DFT results

transition-state theory with Eckart tunneling on ωB97M-V//ωB97X-D3(BJ) run on gas-phase silylation Ru(MeCp)2 + SiH4 → Ru(MeCp)(SiH3) + MeCpH, MeCpH: 1-methylcyclopentadiene (remark: not checked against measurements; in ωB97M-V at 300 °C it's limited by the products' separation, so only an upper bound) finished: common logarithm of the high-pressure limiting rate coefficient in cm³ molecule⁻¹ s⁻¹ at 100 °C = -47.5, common logarithm of the high-pressure limiting rate coefficient in cm³ molecule⁻¹ s⁻¹ at 200 °C = -38.7, common logarithm of the high-pressure limiting rate coefficient in cm³ molecule⁻¹ s⁻¹ at 300 °C = -32.9, common logarithm of the high-pressure limiting rate coefficient in cm³ molecule⁻¹ s⁻¹ at 400 °C = -28.8
TASK run on a regular C-C bond with added 2 H near the interface of SiO2 on the polar faces of 4H-SiC (model 4), 1.1 Å into the 4H-SiC from interface 1, the Si face, (0001), of 4H-SiC against SiO2 (remark: one site in one model; a metastable level in HSE06; the passivant doesn't stay bonded at the defect; the defect moves or rebonds away from this site; the same calculation in HSE06 missed its lab check) finished: (+4/+3) charge transition level above the VBM of 4H-SiC = 0.00 eV
r2SCAN+rVV10//rev-vdW-DF2 run on the reaction cyclo[CH(CH2CH3)CH2CH2CH2CH2]* → cyclo[C(CH2CH3)CH2CH2CH2CH2]* + H* on Al-terminated RuAl(100) (remark: not checked against measurements) finished: ΔE_rxn (species adsorbed separately) = 0.50 eV
B2GP-PLYP-D3(BJ)//ωB97X-D3(BJ) run on dissociation of an isolated GeFBr2 molecule into GeBr2 and F⁻ upon capture of a free electron (remark: not checked against measurements) finished: 0 K thermochemical limit for the reaction = -0.10 eV
RPBE//PBE0-D3(BJ) run on the gas-phase reaction MoHCp(CO)3 → MoH(CO)3 + Cp (remark: not checked against measurements) finished: ΔH_rxn at 298 K = 402.2 kJ mol⁻¹
PBE0-D3(BJ)/SMD//B3LYP-D4 run on Si–O bond cleavage in Si(OH)2F-OSiH3 (a cluster model of SiO2) by aqueous F⁻ in the presence of NH4⁺, 3 additional explicit water molecules, 1 M preassociated etchant, associative pathway (remark: this method missed its lab check; the change with temperature is unreliable) finished: log10(k_Eyring/s⁻¹) per bond at 80 °C with 1 mol/L pre-associated etchant = 2.2
HSE06-D3(BJ)//r2SCAN+rVV10 run on 4H-SiC(0001) surface with one OH group bonded to each topmost Si, reaction OH* + aniline → NHPh* + H2O, 0.98 nm² surface unit cell (remark: not checked against measurements; on the hexagonally stacked one of this polytype's two terraces) finished: E(adsorbed products) − E(separated reactants) = 0.59 eV, overall energy change of reaction from isolated reactants to isolated products = 1.12 eV, overall reaction energy, separated reactants to separated products (annealed surface) = 1.02 eV, energy required to desorb the gaseous product = 0.54 eV
transition-state theory on r2SCAN+rVV10 run on a-HfO2 with a surface OH coverage of 6.7 per nm², tetrakis(dimethylamido)hafnium adsorbed on a full inhibitor layer of butylphosphonic acid (bound by BuPO3H2 + OH* → PC4H10O3* + H2O; 3.3 per nm²), less one molecule per cell,, A = 1.19 nm², P = 10 Pa (remark: not checked against measurements; one patch of a glass that a learned potential made; with estimated vibrations) finished: log10(equilibrium coverage) of the molecularly adsorbed species at 250 °C, as a fraction of sites and with reactions neglected = -5.2
RPBE//rev-vdW-DF2 run on the reaction CH3O* → CH3* + O* on Ni-terminated δ-Ni2Si(100) (axes b < a < c) (remark: not checked against measurements) finished: ΔE_rxn (species adsorbed separately) = -0.27 eV
HISS run on O vacancy near the interface of orthorhombic Hf0.5Zr0.5O2(100) on amorphous SiO2, 1.8 Å into the orthorhombic Hf0.5Zr0.5O2 layer from interface 2, coordinated by 1 Hf plus 2 Zr (remark: one site in one model; a metastable level in HSE06; the same calculation in HSE06 missed its lab check) finished: ε(0/-1) above the valence band of orthorhombic-phase Hf0.5Zr0.5O2 = 5.80 eV, ε(-1/-2) above the valence band of orthorhombic-phase Hf0.5Zr0.5O2 = 5.73 eV
HSE06 on r2SCAN geometries run on amorphous In-Zn oxide (In:Zn = 1:5), O atom (bonded to 2 In and 2 Zn; 3.28 Å from the defect) at interstitial H (charge -1; as H on metal; nearest metals Zn at 1.6 Å, Zn at 1.7 Å, Zn at 2.7 Å, Zn at 2.8 Å and In at 2.8 Å) (remark: such values missed their lab check; a learned potential made the glass; usually not the lowest form at this charge) finished: C_Q (e²qQ/h) of ¹⁷O = 1.89 MHz
r2SCAN+rVV10 run on adsorbed O2 on TMS-capped α-cristobalite SiO2(101), 2.4 O-TMS/nm² and 2.4 OH/nm², undissociated, 0.61 molecules/nm² (remark: one of several forms of this termination; at best metastable, as a reacted form is lower in r2SCAN+rVV10) finished: shortest nonbonded O···H distance between adsorbate O and surface H = 2.68 Å, largest adsorption-induced change in O-O bond length = 0.000 Å
r²SCAN run on cubic diamond (C), vacancy next to the hydrogen interstitial (V(C)–H(i)), C3v-symmetric defect, net charge -1 finished: H–C bond length at the defect = 1.073 Å, net spin magnetic moment = 2 μ_B
B2GP-PLYP-D3(BJ)//ωB97X-D3(BJ) run on the gas-phase dissociative ionization e⁻ + RuBr(CO)2 → Ru(CO)2 + Br⁺ + 2 e⁻ (remark: not checked against measurements) finished: 0 K thermochemical limit for the reaction = 14.91 eV
r²SCAN run on non-crystalline In-Zn oxide of metal composition In:Zn = 1:3, Zn atom (bonded to 4 O; 3.15 Å from the defect) at an O vacancy (charge 0; the missing O was bonded to 1 In and 3 Zn; nearest metals Zn at 1.6 Å, Zn at 1.8 Å, In at 1.9 Å, Zn at 3.1 Å and Zn at 3.2 Å) (remark: not checked against measurements; a learned potential made the glass; it may ionize in a larger cell; with the core hole its sign may differ) finished: initial-state chemical shift of the Zn 1s binding energy from its mean in the defect-free film = 0.21 eV, ΔE_B(Zn 1s, initial state) with respect to the same site in the defect-free cell = 0.19 eV
transition-state theory on r2SCAN+rVV10 run on a-GeO2, reaction Ge-O + H2 → Ge-H + H-O of one molecule with one Ge-O bond, single 1.77 Å bond picked for low TS energy, attacked Ge 4-fold coordinated by O, leaving O 2-fold coordinated by Ge, bond angle at that O 116° (remark: not checked against measurements; a learned potential made the glass; may be several orders of magnitude too high; reducing the cations instead may be far more favourable; no tunnelling or back reaction) finished: log10(k/s⁻¹) at 25 °C, with the molecule already next to the bond = -13.8, log10 of the number of reactions per bond per second at 25 °C when equilibrated with the gas at 1 bar = -16.3
HSE06 on r2SCAN geometries run on amorphous InGaZnO4, Ga atom (bonded to 5 O at 1.90 to 2.01 Å), defect-free, quenched sample 4 (remark: such values missed their lab check; a learned potential made the glass; the sign means little, as η is near 1) finished: ⁷¹Ga C_Q = 9.5 MHz
DLPNO-CCSD(T)/CBS//B3LYP-D4 plus ωB97M-V/SMD solvation with no outer waters run on binding of C3H3N2⁻ to [Cu(C3H4N2)(OH)] in water to give [Cu(C3H3N2)2]⁻ and H2O, ligand, in any protonation state: pyrazole (remark: the same calculation in ωB97M-V/SMD missed its lab check; the method's mean absolute error on like measurements is 9.5 log units) finished: log10 of the complex formation constant at 25 °C = 9.4
HSE06 run on wurtzite GaN, titanium interstitial (Ti(i)), charge +3, spin 1/2, about Cs symmetry, nucleus: Ga with 4 N at 1.93 to 2.05 Å, 4.2 Å from the atom with the most spin, mean of 2 alike (remark: the isotropic part lacks core polarization) finished: isotropic hyperfine parameter a(⁶⁹Ga) = -4.96 MHz, axial hyperfine coupling constant b of ⁶⁹Ga (with A∥ = a + 2b) = -0.45 MHz
rev-vdW-DF2 run on one Mg atom on suspended single-layer 1H-TaS2 with two vertically aligned S vacancies, one per face (remark: not checked against measurements) finished: activation energy for penetration of the sheet from the site where it lands = 2.29 eV
HSE06 ΔSCF on r2SCAN+rVV10 geometries run on (111)-oriented bixbyite Y2O3 with a bare surface, C atom (in C2H3O2; bonded to 3 H and C) of reacted acetic acid (split into C2H3O2 (on Y) and H (on O)), at a coverage of 0.52/nm² (remark: not checked against measurements; other products may be lower) finished: C 1s XPS chemical shift referenced to the C atom bonded to C and 3 H in the free AcOH molecule = -1.02 eV
HSE06 on r2SCAN geometries run on InN (P63mc), Ge on In's site at the inversion domain boundary of the type IDB* on (10-10), charge +1 (remark: not checked against measurements) finished: segregation energy at the site closest to the fault plane (negative = bound) = -0.035 eV, ΔE_seg (most favorable site near the fault, negative = segregation favored) = -0.168 eV
HSE06//r2SCAN+rVV10 run on initially bare α-Al2O3(0001) slab carrying 2.9 adsorbed HCl per nm², surface unit cell of 1.37 nm² finished: VBM position of the slab on the absolute vacuum scale = -8.89 eV, conduction band minimum of the slab relative to vacuum = -3.20 eV
harmonic transition-state theory on rev-vdW-DF2 run on reaction Ru(dmbd)(CO)3* → Ru(dmbd)(CO)2* + CO* on Ru(10-15), dmbd: 2,3-dimethylbutadiene (remark: this method missed its lab check on barriers; it probably has a faster way to split) finished: log10 k_fwd (s⁻¹) at 200 °C = 9.9, log10 k_fwd (s⁻¹) at 300 °C = 10.5, log10 k_fwd (s⁻¹) at 400 °C = 10.9, log10 of the reactive sticking coefficient at 300 °C = 0.0